Calculated properties

We ran GAM on As-site Sn (Sn(As)) (5-fold site) in As₂IrLaPd in No. 129 (1 in 16) (remark: doubtful: it includes the strain energy of another functional's geometry) and found that its energy of substitution is 0.29 eV.

When Ti-site Hf (Hf(Ti)) in Ni₂Te₃Ti in No. 11 (1 in 4) is calculated with SevenNet-l3i5 (machine-learned potential) (remark: doubtful: it includes the strain energy of another functional's geometry), the energy of substitution is -0.22 eV.